Co3Ni2O8(110) slab [C2/m, no. 12], terminated by O over O and Ni
functional: r2SCAN
outward relaxation of surface O atoms relative to the slab center: 0.04 Å

CuGdGe(10-12) slab [P6_3/mmc, no. 194], terminated by CuGe over 2 Gd
functional: r2SCAN
outward relaxation of surface Ge atoms relative to the slab center: -0.12 Å
outward relaxation of surface Cu atoms relative to the slab center: -0.20 Å